{"formula": "the Σ19 (331)[1-10] symmetric tilt grain boundary in fcc Ir", "case": "pulled along its normal at 0 K with the lateral lattice held, 28-site bicrystal 2.7 Å across at its narrowest with boundaries 13 Å apart, 450 eV cutoff, strain counted from the clean bicrystal's length, tension positive", "xc": "PBEsol", "remark": "not fully relaxed", "axial stress at an applied strain of 16.5% [GPa]": 24.3, "axial stress at an applied strain of 18% [GPa]": 25.2}
{"formula": "the (112)[1-10] symmetric tilt grain boundary in C11b WSi2", "case": "pulled along its normal at 0 K with the lateral lattice held, 42-site bicrystal 4.5 Å across at its narrowest with boundaries 14 Å apart, 450 eV cutoff, strain counted from the clean bicrystal's length, tension positive", "xc": "PBEsol", "remark": "not fully relaxed", "axial stress at an applied strain of 14.25% [GPa]": 18.2, "axial stress at an applied strain of 15% [GPa]": 18.1}
{"formula": "defect-free fcc Cu", "case": "stretched perpendicular to the (551) plane at 0 K, zero lateral and shear strain, smallest unit cell, which cannot slip, positive values tensile", "xc": "PBEsol", "axial stress at an applied strain of 0% [GPa]": 0.1, "axial stress at an applied strain of 3% [GPa]": 6.6, "axial stress at an applied strain of 6% [GPa]": 11.6, "axial stress at an applied strain of 9% [GPa]": 15.5, "axial stress at an applied strain of 12% [GPa]": 18.4, "axial stress at an applied strain of 15% [GPa]": 20.0}
{"formula": "interstitial C at the Σ7 (321)[-111] symmetric tilt grain boundary in bcc W", "case": "one C per 0.38 nm² of grain boundary, 0 K tensile test along the boundary normal without Poisson contraction, 60-site bicrystal, smallest width 5.5 Å, boundary separation 13 Å, strain referenced to the pristine bicrystal length, tensile positive", "xc": "r²SCAN", "axial stress at an applied strain of 0% [GPa]": -2.7, "axial stress at an applied strain of 3% [GPa]": 10.2, "axial stress at an applied strain of 6% [GPa]": 20.3, "axial stress at an applied strain of 9% [GPa]": 28.2, "axial stress at an applied strain of 12% [GPa]": 33.6, "axial stress at an applied strain of 12.75% [GPa]": 27.0}